DFT results

| compound | space group | theory | atomic volume [Å³/atom] |
|---|---|---|---|
| Ba₄AuSi₃ | Pmm2 | DFT (r2SCAN) | 33 |